First-principles data

Compound & Space group & Case & Functional & Average outward relaxation of the first-neighbor shell around the defect [Å] & Maximum host-atom displacement [Å] \\
\hline
Ag$_{2}$S$_{3}$SeSnSr & P1, No. 1 & neutral silver vacancy (V$_{\mathrm{Ag}}$) (site 1 of 2), 32-atom cell & r²SCAN & 0.078 & 0.240 \\
Ti2W2C3 & R3m & neutral W-on-Ti antisite (6-fold site), 28-atom cell & r²SCAN & -0.011 & 0.047 \\
In3Al2N3As2 & Cm & neutral In vacancy (site 2 of 3), 30-atom cell & r²SCAN & 0.229 & 0.750 \\
Co$_{3}$Pt & I4/mmm, No. 139 & neutral platinum vacancy (V$_{\mathrm{Pt}}$), 32-atom cell & r²SCAN & -0.090 & 0.102 \\